First-principles data

## Mg3Te2S in Cc, -1.5% biaxial strain in the (001) plane
r²SCAN results
E_strained − E_unstrained: 3.443 meV atom⁻¹
mean biaxial stress (tension positive): -1.261 GPa